MgCd2PClI2 [Pm], on the lattice of MgCd2AsClI2 by EV93 → mean electronic relative permittivity 4.287, long-wavelength refractive index (mean over directions) 2.071
Mg₂SnS₃O [Cm, #8] by r²SCAN (remark: doubtful) → mean electronic relative permittivity 4.891, long-wavelength refractive index (mean over directions) 2.212
WSnS2Te2 [C2] by PBEsol (remark: doubtful) → mean electronic relative permittivity 9.297, long-wavelength refractive index (mean over directions) 3.049
CuAg2C3N3S3 [Cm] by PBEsol → mean electronic relative permittivity 4.171, long-wavelength refractive index (mean over directions) 2.042